DFT results

ZrRhIn in Amm2
functional: PET-MAD-S 1.6 (machine-learned potential)
atomic volume: 18.7 Å3/atom

Ca$_{2}$RhAl(11$\bar{2}$0) surface in R3m, rhombohedral, 6.3 Å thick film
functional: MVS
remark: doubtful
density of states within about 0.2 eV of the Fermi energy: 0.783 states/eV per atom